Relaxed structures from a DFT study of these cases:
- a Se vacancy with added F near the interface of amorphous Al2O3 on monolayer WSe2
- a Se vacancy near the interface of amorphous Al2O3 on monolayer WSe2

They can include metastable forms and reference structures, such as a clean host or a free molecule. Learned potentials proposed many of the starting structures, and made any amorphous part.

A periodic cell (Al64FH8O100Se31W16, charge -3), relaxed in r2SCAN+rVV10:
220
Lattice="13.1978 0 0 0 11.4296 0 0 0 19.3007" pbc="T T T"
Se 10.351 0.727 1.305
Se 0.461 0.689 1.512
Se 3.708 0.731 1.537
Se 7.005 0.744 1.495
Se 2.029 3.595 1.539
Se 5.323 3.608 1.522
Se 8.641 3.625 1.494
Se 3.694 6.439 1.541
Se 7.012 6.46 1.527
Se 2.066 9.285 1.545
Se 5.363 9.318 1.541
Se 11.992 9.27 1.457
Se 8.66 9.379 1.52
Se 11.872 3.588 1.619
Se 0.383 6.424 1.556
Se 10.299 6.477 1.62
W 11.908 11.198 3.029
W 8.77 0.002 3.116
W 10.108 2.463 3.128
W 0.397 2.59 3.188
W 3.685 2.644 3.205
W 6.996 2.668 3.164
W 2.038 5.492 3.218
W 5.359 5.506 3.202
W 8.633 5.49 3.217
W 11.944 5.501 3.246
W 0.392 8.341 3.198
W 3.718 8.339 3.201
W 7.021 8.371 3.179
W 10.343 8.423 3.173
W 2.07 11.193 3.204
W 5.371 11.234 3.198
Se 0.302 0.684 4.799
Se 7.095 0.784 4.844
Se 11.827 3.463 4.802
Se 11.923 9.422 4.833
Se 8.705 9.467 4.775
Se 3.712 0.743 4.88
Se 8.642 3.525 4.882
Se 2.013 3.572 4.871
Se 5.354 3.591 4.859
Se 0.387 6.442 4.903
Se 3.705 6.435 4.872
Se 7.012 6.476 4.872
Se 10.286 6.509 4.86
Se 2.057 9.277 4.856
Se 5.377 9.319 4.853
F 10.39 0.932 5.809
H 1.516 8.117 7.091
H 1.727 11.243 7.142
H 9.608 6.213 7.343
Al 10.558 0.495 7.393
H 7.546 8.664 7.514
O 9.774 10.298 7.737
O 12.29 0.611 7.806
O 7.041 9.451 7.774
O 1.421 2.179 7.947
O 1.527 10.625 7.859
O 9.534 5.471 7.952
O 1.421 7.72 7.974
O 4.315 7.532 8.088
O 6.945 6.131 8.155
O 9.216 1.13 8.299
O 7.15 3.404 8.34
O 12.231 9.057 8.295
O 6.718 0.526 8.394
O 4.349 1.959 8.416
O 11.791 3.365 8.393
O 12.101 6.112 8.358
Al 8.144 10.955 8.396
Al 12.976 2.174 8.481
O 4.465 4.754 8.53
Al 5.417 8.965 8.452
O 4.316 10.334 8.612
Al 5.453 3.314 8.697
Al 12.945 7.499 8.695
Al 13.043 10.64 8.694
Al 11.014 4.834 8.834
Al 8.027 4.971 8.814
Al 5.44 6.33 8.883
Al 5.135 0.447 9.009
Al 2.817 7.374 9.002
Al 10.685 9.585 9.049
Al 2.666 2.028 9.073
Al 8.35 2.344 9.118
Al 2.536 10.316 9.364
O 9.383 3.736 9.55
O 2.363 5.894 9.819
O 6.006 8.048 9.809
O 9.945 8.309 9.928
O 11.595 10.874 9.893
O 2.803 0.51 10.039
O 0.868 10.094 10.071
O 8.453 10.508 10.13
Al 3.657 4.652 10.174
O 3 8.688 10.204
O 0.017 1.749 10.268
O 2.53 3.226 10.413
O 5.366 3.395 10.533
O 0.154 7.471 10.473
O 4.981 5.938 10.646
O 7.833 1.776 10.685
O 7.669 5.053 10.674
O 10.716 5.539 10.67
O 5.193 0.641 10.757
Al 1.06 6.019 11.085
Al 8.642 8.988 11.119
Al 12.027 0.685 11.162
Al 9.298 4.454 11.244
O 0.124 4.49 11.257
Al 10.806 7.298 11.296
Al 0.046 9.272 11.413
Al 8.65 0.311 11.459
Al 0.954 2.831 11.486
Al 5.826 7.685 11.485
Al 6.236 1.838 11.566
Al 6.099 4.756 11.588
Al 3.609 0.619 11.679
O 10.325 0.938 11.704
O 11.575 8.844 11.879
O 9.162 7.468 11.962
Al 3.067 8.691 11.988
O 6.988 8.94 12.017
O 10.509 3.494 12.171
Al 11.788 4.746 12.17
O 12.748 10.863 12.318
O 2.095 6.211 12.445
O 3.697 10.366 12.414
O 9.158 10.097 12.519
O 7.155 0.428 12.588
O 1.976 0.991 12.583
O 6.507 6.379 12.636
O 4.455 7.814 12.624
O 1.397 8.877 12.568
O 12.649 1.879 12.697
O 6.689 3.311 12.666
O 11.736 6.478 12.683
O 4.398 1.902 12.812
O 1.873 3.463 13.042
O 4.585 4.787 13.024
O 8.818 5.14 13.136
Al 8.17 6.771 13.143
Al 10.907 10.011 13.143
Al 10.678 1.943 13.234
Al 0.42 0.532 13.51
Al 7.471 9.692 13.586
Al 2.707 5.122 13.681
O 8.817 2.223 13.776
O 12.298 4.307 13.821
Al 5.064 6.494 13.79
Al 2.833 1.974 13.902
Al 5.301 3.235 13.918
Al 8.101 3.816 14.002
O 10.887 0.093 14.106
Al 4.031 10.394 14.145
Al 7.617 1.018 14.172
Al 0.556 3.553 14.35
Al 11.867 7.108 14.302
O 7.971 8.054 14.346
Al 1.261 8.999 14.306
O 11.02 8.71 14.456
O 5.662 9.983 14.631
O 0.595 10.579 14.748
O 3.621 6.227 14.809
O 8.021 10.874 14.814
O 3.436 0.476 14.889
O 6.237 1.824 14.947
O 1.066 1.894 14.876
O 3.761 3.219 14.946
O 6.616 4.334 14.873
O 2.964 9.124 14.866
O 11.056 2.352 14.99
O 1.497 4.91 15.009
O 0.276 7.682 14.959
Al 11.295 4.087 15.31
O 5.894 7 15.431
O 11.139 5.957 15.457
Al 10.749 0.699 15.778
O 9.391 4.189 15.791
Al 7.617 7.675 16.077
O 12.871 3.657 16.22
Al 10.645 8.98 16.197
Al 4.45 6.466 16.322
O 9.01 1.234 16.371
Al 5.853 10.173 16.408
O 12.372 0.598 16.562
Al 6.666 4.725 16.575
Al 9.68 5.961 16.612
O 9.473 7.738 16.557
O 10.023 10.525 16.609
Al 0.301 10.633 16.574
Al 8.326 10.938 16.568
Al 3.32 0.54 16.663
Al 6.173 1.786 16.72
Al 0.46 1.941 16.707
Al 3.69 3.485 16.7
Al 0.968 4.831 16.683
Al 3.117 8.995 16.688
O 7.807 6.016 16.834
Al 0.29 7.846 16.797
O 7.26 9.24 16.832
O 12.247 9.103 16.926
Al 9.031 2.856 16.978
O 4.886 4.825 16.981
O 1.436 9.217 17.023
O 4.166 10.411 16.984
O 6.681 0.173 17.094
O 1.626 0.526 17.102
O 4.426 1.9 17.167
O 7.226 3.142 17.263
O 2.05 3.526 17.257
O 0.631 6.318 17.437
O 3.841 7.635 17.363
O 10.46 5.389 18.048
O 10.383 2.857 18.064
H 11.928 2.407 18.333
H 10.538 3.811 18.303
O 12.928 2.256 18.395
H 10.498 5.938 18.843
H 0.083 2.889 19.039

A periodic cell (Al64FH8O100Se31W16, charge -2, net moment 1 μB), relaxed in r2SCAN+rVV10:
220
Lattice="13.1978 0 0 0 11.4296 0 0 0 19.3007" pbc="T T T"
Se 10.294 0.763 1.332
Se 0.398 0.729 1.538
Se 6.968 0.765 1.499
Se 5.288 3.631 1.535
Se 8.612 3.646 1.509
Se 3.646 6.467 1.546
Se 6.964 6.485 1.534
Se 5.306 9.342 1.539
Se 11.924 9.318 1.481
Se 8.608 9.387 1.508
Se 3.66 0.761 1.55
Se 1.986 3.621 1.557
Se 11.854 3.641 1.603
Se 0.335 6.466 1.564
Se 10.247 6.508 1.58
Se 2.01 9.324 1.552
W 10.15 2.527 3.122
W 11.844 11.244 3.076
W 8.722 11.384 3.104
W 0.335 2.644 3.208
W 3.648 2.669 3.217
W 6.968 2.679 3.171
W 1.992 5.522 3.223
W 5.313 5.533 3.208
W 8.605 5.529 3.215
W 11.881 5.545 3.243
W 0.341 8.382 3.207
W 3.664 8.37 3.205
W 6.966 8.404 3.183
W 10.264 8.437 3.181
W 2.02 11.227 3.219
W 5.329 11.251 3.202
Se 0.266 0.73 4.819
Se 7.067 0.79 4.833
Se 11.798 3.527 4.829
Se 11.864 9.432 4.839
Se 8.645 9.472 4.792
Se 3.674 0.767 4.887
Se 8.626 3.549 4.861
Se 1.975 3.606 4.883
Se 5.324 3.616 4.864
Se 0.336 6.477 4.899
Se 3.658 6.465 4.877
Se 6.969 6.502 4.871
Se 10.235 6.536 4.874
Se 2.007 9.31 4.867
Se 5.323 9.342 4.861
F 10.401 0.902 5.791
H 1.509 8.186 7.126
H 1.712 11.321 7.213
Al 10.552 0.481 7.39
H 9.606 6.251 7.391
H 7.537 8.59 7.629
O 9.768 10.285 7.733
O 12.282 0.607 7.803
O 7.038 9.408 7.791
O 1.422 2.147 7.941
O 1.518 10.63 7.862
O 9.533 5.475 7.953
O 1.418 7.73 7.978
O 4.312 7.521 8.094
O 6.943 6.131 8.158
O 9.199 1.122 8.272
O 7.154 3.397 8.333
O 12.097 6.117 8.337
O 12.226 9.057 8.295
O 6.698 0.485 8.37
O 4.346 1.947 8.414
O 11.803 3.37 8.371
Al 8.135 10.935 8.398
Al 12.975 2.167 8.484
O 4.466 4.737 8.529
Al 5.406 8.954 8.475
O 4.3 10.319 8.614
Al 5.456 3.298 8.704
Al 12.941 7.499 8.702
Al 13.034 10.639 8.705
Al 11.022 4.834 8.83
Al 8.025 4.967 8.815
Al 5.436 6.319 8.892
Al 5.124 0.43 9.007
Al 2.812 7.371 9.008
Al 2.664 2.017 9.079
Al 8.364 2.345 9.112
Al 10.678 9.581 9.057
Al 2.526 10.307 9.376
O 9.395 3.732 9.54
O 2.349 5.887 9.81
O 5.996 8.032 9.828
O 9.944 8.297 9.93
O 11.584 10.877 9.894
O 2.799 0.501 10.046
O 0.859 10.084 10.077
O 8.462 10.497 10.131
Al 3.64 4.648 10.163
O 2.996 8.678 10.214
O 0.014 1.744 10.267
O 2.526 3.219 10.412
O 5.381 3.369 10.533
O 0.147 7.459 10.478
O 4.968 5.914 10.648
O 7.837 1.763 10.668
O 7.672 5.037 10.672
O 10.727 5.533 10.666
O 5.19 0.625 10.755
Al 1.059 6.012 11.092
Al 8.653 8.979 11.131
Al 12.023 0.683 11.168
Al 9.313 4.451 11.234
O 0.128 4.481 11.268
Al 10.814 7.289 11.3
Al 0.047 9.26 11.421
Al 8.654 0.303 11.459
Al 6.239 1.825 11.546
Al 0.952 2.819 11.498
Al 5.837 7.69 11.507
Al 6.09 4.749 11.579
Al 3.608 0.607 11.685
O 10.324 0.937 11.713
O 11.575 8.837 11.877
O 9.17 7.455 11.97
Al 3.071 8.672 11.999
O 7.001 8.937 12.031
O 10.512 3.486 12.169
Al 11.793 4.736 12.182
O 12.742 10.854 12.325
O 2.11 6.209 12.443
O 3.699 10.355 12.42
O 9.165 10.091 12.527
O 7.159 0.436 12.579
O 1.972 0.988 12.586
O 6.519 6.369 12.637
O 4.466 7.804 12.641
O 1.4 8.87 12.572
O 12.651 1.873 12.695
O 6.685 3.299 12.658
O 11.746 6.47 12.688
O 4.394 1.895 12.816
O 4.596 4.775 13.031
O 1.876 3.462 13.054
O 8.824 5.122 13.139
Al 10.921 10.011 13.142
Al 10.683 1.941 13.246
Al 8.184 6.757 13.156
Al 0.418 0.526 13.512
Al 7.493 9.671 13.605
Al 2.715 5.123 13.688
O 8.818 2.22 13.8
O 12.295 4.295 13.835
Al 5.085 6.477 13.803
Al 2.831 1.967 13.909
Al 5.287 3.219 13.92
Al 8.038 3.786 13.91
O 10.894 0.093 14.108
Al 4.044 10.387 14.149
Al 7.609 1.009 14.166
Al 11.888 7.108 14.304
Al 1.274 9.001 14.308
Al 0.563 3.558 14.362
O 7.991 8.038 14.363
O 11.043 8.711 14.455
O 5.673 9.973 14.639
O 3.643 6.213 14.823
O 0.602 10.577 14.755
O 8.029 10.876 14.819
O 3.438 0.469 14.892
O 6.235 1.818 14.945
O 1.061 1.891 14.883
O 6.632 4.327 14.869
O 2.974 9.118 14.87
O 11.066 2.347 15.006
O 3.758 3.212 14.959
O 1.495 4.927 15.015
O 0.299 7.68 14.964
Al 11.301 4.089 15.335
O 11.186 5.974 15.481
O 5.929 6.97 15.454
Al 10.749 0.688 15.781
O 9.479 4.208 15.903
Al 7.655 7.657 16.103
O 12.891 3.647 16.236
Al 10.661 8.974 16.192
Al 4.477 6.45 16.337
O 9.04 1.228 16.413
Al 5.866 10.165 16.414
O 12.367 0.577 16.576
Al 6.706 4.724 16.571
O 9.5 7.731 16.572
O 10.031 10.512 16.607
Al 0.307 10.619 16.579
Al 8.337 10.935 16.575
Al 3.326 0.537 16.666
Al 6.184 1.785 16.72
Al 0.429 1.914 16.692
Al 3.714 3.493 16.715
Al 0.981 4.839 16.692
Al 9.745 5.957 16.669
Al 3.13 8.985 16.687
Al 0.294 7.844 16.791
O 7.275 9.232 16.84
O 7.856 6.001 16.884
O 12.259 9.104 16.933
Al 9.058 2.852 17.009
O 4.926 4.816 16.992
O 1.449 9.204 17.035
O 4.175 10.403 16.991
O 6.691 0.17 17.098
O 1.627 0.529 17.107
O 4.435 1.895 17.175
O 7.245 3.133 17.264
O 2.097 3.604 17.306
O 3.835 7.615 17.367
O 0.512 6.297 17.46
O 10.604 5.46 18.116
O 10.36 2.882 18.165
H 11.477 5.84 18.265
O 12.932 2.256 18.4
H 11.933 2.429 18.36
H 10.548 3.838 18.356
H 0.129 2.906 18.999

A periodic cell (Al64FH8O100Se31W16, charge -1), relaxed in r2SCAN+rVV10:
220
Lattice="13.1978 0 0 0 11.4296 0 0 0 19.3007" pbc="T T T"
Se 10.225 0.793 1.346
Se 6.924 0.778 1.508
Se 8.594 3.65 1.537
Se 6.922 6.494 1.544
Se 5.258 9.356 1.544
Se 8.56 9.385 1.499
Se 11.873 9.395 1.531
Se 0.314 0.736 1.578
Se 3.607 0.778 1.562
Se 1.952 3.64 1.568
Se 5.259 3.64 1.554
Se 11.826 3.673 1.6
Se 0.29 6.502 1.575
Se 3.605 6.483 1.554
Se 10.209 6.528 1.582
Se 1.961 9.349 1.566
W 10.198 2.552 3.14
W 8.674 11.335 3.097
W 11.736 11.328 3.144
W 0.29 2.674 3.22
W 3.611 2.683 3.231
W 6.945 2.679 3.188
W 1.949 5.545 3.232
W 5.273 5.547 3.219
W 8.573 5.553 3.227
W 0.301 8.414 3.228
W 3.618 8.388 3.216
W 6.923 8.418 3.192
W 10.21 8.457 3.193
W 1.972 11.246 3.24
W 5.282 11.263 3.211
W 11.839 5.569 3.255
Se 0.226 0.769 4.846
Se 7.033 0.782 4.83
Se 8.595 9.466 4.813
Se 3.633 0.784 4.902
Se 1.94 3.629 4.895
Se 5.295 3.627 4.875
Se 8.617 3.564 4.854
Se 11.79 3.565 4.863
Se 0.294 6.502 4.91
Se 3.616 6.482 4.887
Se 6.927 6.516 4.882
Se 10.195 6.558 4.889
Se 1.968 9.332 4.886
Se 5.278 9.355 4.87
Se 11.811 9.457 4.854
F 10.398 0.873 5.766
H 1.503 8.271 7.168
H 1.695 11.412 7.3
Al 10.55 0.467 7.382
H 9.615 6.289 7.45
H 7.533 8.526 7.711
O 9.771 10.272 7.718
O 12.28 0.598 7.785
O 7.044 9.363 7.796
O 1.431 2.101 7.923
O 1.515 10.637 7.855
O 9.54 5.473 7.952
O 1.42 7.738 7.975
O 4.316 7.505 8.088
O 9.189 1.114 8.241
O 6.948 6.123 8.15
O 6.687 0.441 8.335
O 7.167 3.385 8.321
O 11.821 3.369 8.337
O 12.101 6.115 8.311
O 12.227 9.053 8.285
O 4.354 1.931 8.402
Al 8.134 10.912 8.393
Al 12.981 2.156 8.477
O 4.475 4.717 8.518
Al 5.404 8.939 8.485
O 4.292 10.3 8.605
Al 5.468 3.279 8.706
Al 12.941 7.494 8.702
Al 13.032 10.633 8.707
Al 11.035 4.828 8.825
Al 8.031 4.96 8.814
Al 5.44 6.303 8.894
Al 5.123 0.409 8.998
Al 2.815 7.364 9.003
Al 2.673 2.002 9.073
Al 8.385 2.342 9.105
Al 10.678 9.575 9.055
Al 2.523 10.294 9.378
O 9.416 3.723 9.532
O 2.341 5.877 9.788
O 5.993 8.009 9.832
O 9.955 8.281 9.921
O 11.583 10.879 9.882
O 2.804 0.489 10.041
Al 3.631 4.643 10.144
O 0.857 10.067 10.073
O 8.483 10.483 10.121
O 2.999 8.665 10.212
O 0.018 1.734 10.253
O 2.528 3.209 10.395
O 5.403 3.341 10.526
O 0.142 7.444 10.476
O 7.846 1.741 10.646
O 4.962 5.884 10.64
O 5.199 0.604 10.745
O 7.681 5.02 10.664
O 10.744 5.524 10.659
Al 1.065 6 11.087
Al 8.672 8.968 11.132
Al 12.03 0.676 11.165
Al 9.328 4.446 11.229
O 0.138 4.468 11.264
Al 10.831 7.277 11.297
Al 0.055 9.246 11.423
Al 8.667 0.291 11.452
Al 6.248 1.81 11.529
Al 0.959 2.804 11.497
Al 5.854 7.691 11.516
Al 6.092 4.733 11.571
Al 3.619 0.59 11.681
O 10.332 0.931 11.711
O 11.58 8.83 11.87
O 9.184 7.442 11.965
Al 3.08 8.65 11.999
O 7.019 8.934 12.027
O 10.523 3.477 12.166
Al 11.806 4.725 12.184
O 12.749 10.844 12.32
O 2.132 6.199 12.426
O 3.707 10.338 12.414
O 9.18 10.083 12.524
O 7.171 0.43 12.566
O 1.981 0.978 12.579
O 6.696 3.282 12.648
O 6.533 6.36 12.627
O 4.48 7.792 12.643
O 1.407 8.855 12.57
O 12.666 1.864 12.682
O 11.759 6.459 12.687
O 4.404 1.881 12.808
O 1.891 3.452 13.049
O 4.614 4.761 13.029
O 8.838 5.109 13.133
Al 10.935 10.003 13.141
Al 10.694 1.933 13.247
Al 8.199 6.745 13.153
Al 0.429 0.515 13.505
Al 7.511 9.661 13.606
Al 2.733 5.115 13.68
O 8.831 2.211 13.808
O 12.309 4.283 13.835
Al 5.104 6.462 13.801
Al 2.844 1.955 13.9
Al 5.296 3.203 13.914
Al 8.037 3.769 13.881
O 10.91 0.085 14.106
Al 4.058 10.375 14.142
Al 7.615 1.001 14.153
Al 11.906 7.097 14.303
Al 1.288 8.992 14.306
Al 0.581 3.552 14.356
O 8.009 8.028 14.36
O 11.064 8.702 14.452
O 5.689 9.964 14.634
O 3.662 6.201 14.821
O 0.614 10.567 14.753
O 8.044 10.876 14.816
O 3.449 0.457 14.884
O 6.244 1.807 14.939
O 1.068 1.881 14.877
O 6.652 4.314 14.862
O 2.988 9.107 14.867
O 11.086 2.336 15.009
O 3.77 3.199 14.956
O 1.509 4.922 15.007
O 0.318 7.67 14.966
Al 11.321 4.081 15.337
O 11.216 5.968 15.49
O 5.952 6.953 15.453
Al 10.762 0.675 15.78
O 9.523 4.205 15.937
Al 7.676 7.647 16.102
O 12.914 3.638 16.242
Al 10.679 8.962 16.188
Al 4.497 6.44 16.335
O 9.07 1.219 16.438
Al 5.883 10.159 16.408
O 12.375 0.56 16.586
Al 6.73 4.717 16.561
O 9.518 7.722 16.575
O 10.045 10.498 16.603
Al 0.322 10.604 16.576
Al 8.354 10.929 16.57
Al 3.339 0.53 16.656
Al 6.2 1.778 16.713
Al 0.427 1.895 16.674
Al 3.736 3.49 16.71
Al 1.005 4.839 16.686
Al 9.774 5.949 16.683
Al 3.147 8.975 16.681
Al 0.309 7.833 16.789
O 7.291 9.224 16.838
O 7.879 5.991 16.893
O 12.275 9.094 16.938
Al 9.082 2.847 17.022
O 4.952 4.808 16.99
O 1.467 9.194 17.039
O 4.19 10.396 16.988
O 6.709 0.164 17.098
O 1.639 0.526 17.106
O 4.45 1.887 17.174
O 7.265 3.124 17.263
O 2.132 3.634 17.325
O 3.853 7.606 17.366
O 0.514 6.286 17.468
O 10.652 5.488 18.141
O 10.364 2.897 18.21
H 11.56 5.813 18.192
O 12.956 2.258 18.405
H 11.959 2.449 18.366
H 10.558 3.86 18.368
H 0.18 2.949 18.933

A periodic cell (Al64FH8O100Se31W16, charge +1), relaxed in r2SCAN+rVV10:
220
Lattice="13.1978 0 0 0 11.4296 0 0 0 19.3007" pbc="T T T"
Se 0.48 0.639 1.711
Se 3.798 0.659 1.686
Se 7.114 0.655 1.71
Se 2.117 3.502 1.704
Se 5.472 3.497 1.719
Se 3.79 6.349 1.663
Se 0.463 6.378 1.704
Se 7.11 6.366 1.692
Se 2.127 9.23 1.684
Se 5.444 9.24 1.679
Se 8.732 9.271 1.695
Se 12.048 9.276 1.704
Se 10.392 0.694 1.85
Se 8.772 3.543 1.75
Se 11.986 3.566 1.773
Se 10.386 6.418 1.763
W 3.79 8.256 3.328
W 0.458 2.558 3.385
W 3.787 2.554 3.366
W 7.136 2.55 3.406
W 10.383 2.62 3.44
W 2.135 5.424 3.35
W 5.445 5.426 3.356
W 8.733 5.447 3.418
W 12.043 5.458 3.428
W 0.483 8.28 3.373
W 7.088 8.274 3.352
W 10.391 8.35 3.389
W 2.157 11.141 3.362
W 5.441 11.144 3.37
W 8.707 11.128 3.396
W 12.076 11.133 3.402
Se 0.513 0.663 5.028
Se 3.794 0.664 5.04
Se 2.136 3.522 5.033
Se 5.44 3.518 5.033
Se 3.785 6.362 5.013
Se 7.063 6.392 5.046
Se 2.169 9.221 4.998
Se 5.415 9.215 5.001
Se 8.709 9.231 5.029
Se 7.094 0.65 5.064
Se 8.743 3.536 5.104
Se 12.041 3.529 5.093
Se 0.517 6.38 5.056
Se 10.39 6.441 5.065
Se 12.049 9.26 5.061
F 10.428 0.625 5.306
Al 10.476 0.469 7.164
H 1.397 8.5 7.249
H 1.592 0.14 7.391
O 12.169 0.658 7.637
O 9.715 10.326 7.615
H 9.545 6.498 7.655
H 7.457 8.49 7.838
O 6.992 9.347 7.82
O 1.428 10.708 7.823
O 9.1 1.223 7.896
O 1.358 2.082 7.868
O 9.461 5.594 7.968
O 1.32 7.839 7.954
O 6.853 6.162 8.127
O 4.226 7.531 8.057
O 7.119 3.43 8.232
O 11.778 3.453 8.24
O 12.027 6.186 8.229
O 6.612 0.439 8.264
O 4.291 1.952 8.34
O 12.123 9.129 8.267
Al 8.059 10.927 8.31
Al 12.899 2.203 8.429
O 4.388 4.721 8.455
Al 5.312 8.957 8.48
O 4.212 10.326 8.557
Al 5.416 3.302 8.658
Al 12.84 7.567 8.686
Al 12.939 10.698 8.675
Al 10.977 4.895 8.793
Al 7.954 5.006 8.792
Al 5.34 6.32 8.878
Al 5.049 0.432 8.958
Al 2.613 2.032 9.029
Al 8.374 2.382 8.96
Al 2.717 7.425 8.968
Al 10.57 9.683 9.052
Al 2.437 10.337 9.364
O 9.385 3.754 9.452
O 2.218 5.927 9.709
O 5.883 8.009 9.819
O 11.506 11.002 9.81
O 9.91 8.311 9.858
O 2.756 0.529 10.004
O 0.766 10.111 10.037
O 8.555 10.525 10.015
Al 3.495 4.702 10.056
O 13.149 1.777 10.185
O 2.919 8.712 10.182
O 2.456 3.249 10.333
O 7.857 1.727 10.491
O 5.433 3.312 10.454
O 0.041 7.475 10.452
O 7.634 5.034 10.621
O 10.703 5.558 10.612
O 4.848 5.845 10.588
O 5.163 0.626 10.699
Al 11.983 0.738 11.141
Al 0.985 6.038 11.059
Al 8.661 9.004 11.093
O 0.078 4.497 11.236
Al 9.29 4.471 11.173
Al 10.799 7.309 11.258
Al 8.665 0.328 11.389
Al 6.269 1.842 11.406
Al 13.196 9.283 11.402
Al 0.898 2.826 11.48
Al 6.015 4.744 11.515
Al 5.829 7.787 11.517
Al 3.583 0.633 11.649
O 10.296 0.988 11.687
O 11.514 8.882 11.812
O 9.143 7.475 11.914
Al 3.026 8.682 11.971
O 6.997 9.026 11.961
O 10.476 3.513 12.127
Al 11.758 4.755 12.175
O 12.689 10.884 12.285
O 2.096 6.22 12.366
O 3.652 10.375 12.371
O 7.167 0.505 12.472
O 1.916 1.023 12.527
O 1.35 8.881 12.538
O 9.154 10.134 12.466
O 12.631 1.91 12.626
O 6.661 3.291 12.582
O 6.492 6.415 12.556
O 4.436 7.832 12.606
O 11.711 6.495 12.661
O 4.326 1.918 12.771
O 1.838 3.493 13.018
O 4.595 4.782 12.985
O 8.797 5.14 13.093
Al 8.163 6.772 13.107
Al 10.904 10.047 13.11
Al 10.646 1.977 13.232
Al 0.377 0.551 13.475
Al 2.686 5.145 13.644
Al 7.488 9.698 13.571
O 8.796 2.256 13.795
Al 7.972 3.796 13.8
O 12.261 4.319 13.827
Al 5.07 6.481 13.751
Al 2.79 1.99 13.86
Al 5.243 3.212 13.856
O 10.878 0.13 14.075
Al 7.562 1.048 14.079
Al 4.014 10.411 14.099
Al 0.541 3.591 14.334
Al 11.868 7.119 14.287
O 7.973 8.067 14.304
Al 1.242 9.024 14.277
O 11.035 8.735 14.412
O 5.656 10.01 14.576
O 0.563 10.6 14.721
O 3.392 0.488 14.839
O 1.006 1.912 14.845
O 6.62 4.335 14.811
O 3.626 6.228 14.771
O 2.946 9.14 14.824
O 8.009 10.936 14.758
O 6.191 1.832 14.882
O 3.718 3.235 14.916
O 0.283 7.696 14.942
O 11.065 2.37 14.988
O 1.466 4.957 14.988
Al 11.291 4.113 15.346
O 5.922 6.979 15.394
O 11.197 6.005 15.502
Al 10.724 0.707 15.754
O 9.548 4.232 16.016
Al 7.644 7.676 16.053
Al 10.643 8.988 16.148
O 12.884 3.663 16.262
Al 4.468 6.471 16.284
Al 5.846 10.199 16.353
O 9.062 1.256 16.454
Al 6.702 4.745 16.509
O 9.479 7.753 16.538
Al 0.28 10.628 16.544
Al 8.318 10.974 16.516
Al 3.298 0.566 16.608
O 12.328 0.583 16.581
Al 0.37 1.911 16.644
Al 3.112 9.005 16.636
O 10.003 10.522 16.55
Al 6.159 1.815 16.657
Al 3.702 3.532 16.67
Al 0.978 4.883 16.674
Al 9.748 5.984 16.7
Al 0.271 7.861 16.763
O 7.255 9.262 16.78
O 4.927 4.842 16.946
O 7.841 6.023 16.859
O 12.236 9.122 16.915
O 4.154 10.431 16.942
O 1.432 9.225 17.011
O 6.673 0.203 17.053
O 1.599 0.563 17.076
O 4.41 1.922 17.132
Al 9.053 2.875 17.061
O 7.224 3.153 17.233
O 2.121 3.71 17.337
O 3.827 7.638 17.323
O 0.478 6.324 17.471
O 10.588 5.583 18.209
H 11.511 5.871 18.213
O 10.267 2.923 18.34
O 12.951 2.258 18.443
H 11.963 2.457 18.418
H 10.469 3.885 18.471
H 0.192 3.016 18.854
